Calculated properties

Si(100)-(2×1), with one H on each dimer atom, band of the rock of CH3 bonded to C (mixed with the rock of CH2 bonded to two C; rock of CH2 bonded to C and Si; the 3rd highest in wavenumber of 3 such; one mode per cell) at the reacting site after the step Si-H* + Si(nPr)Cl3 → Si-Si(nPr)Cl2* + HCl, 1.2 nm² cell / PBEsol (remark: not checked against measurements; the product may have lower forms) / IR intensity per cell with the field normal to the surface: 0.4 km/mol
β-Si3N4(0001) with surface densities of 6.0 nm⁻² for NH2 and 6.0 nm⁻² for NH, band of the Mo-F stretch of F bonded to Mo (2 modes per cell) at the reacting site after the step N-MoF5* + N2H4 → N-MoF4(NHNH2)* + HF (earlier: MoF6 binds at N-H and loses F as HF; one surface proton had also moved), cell area 1.5 nm² / PBEsol (remark: not checked against measurements; the product may have lower forms; less sure, as it couples to atoms that were held) / IR intensity per cell with the field normal to the surface: 1.5 km/mol
(101) surface of α-cristobalite SiO2 with 4.9 Q³ silanols/nm², band of the bend of OH bonded to Si (mixed with the motion of the slab's own bonds; Si-O stretch of OH bonded to Si; 2 modes per cell) at the reacting site before the step O-H* + InMe3 → O-InMe2* + CH4, cell area 1.6 nm² / rev-vdW-DF2 (remark: not checked against measurements) / IR intensity per cell with the field normal to the surface: 11 km/mol
hydroxyl-covered α-Al2O3(1-102) with terminal OH at 4.1/nm² and bridge-bonded OH at 4.1/nm², band of the bend of OH bonded to three Al (the higher in wavenumber of 2 such; 5 modes per cell), cell area 1.2 nm² / PBEsol (remark: not checked against measurements) / IR intensity per cell with the field normal to the surface: 17 km/mol